{"formula": "H5As3O10", "sg": "P-1", "case": "(010) surface, ending in H over O and H", "xc": "r2SCAN+rVV10", "calculated surface bandgap Eg [eV]": 4.18}
{"formula": "NbRh3", "sg": "Pm-3m", "case": "neutral Nb vacancy, μ_Nb at the Nb-rich limit", "xc": "r²SCAN", "formation energy before relaxation [eV]": 4.30, "total moment difference (final − initial) [μB]": 0.0}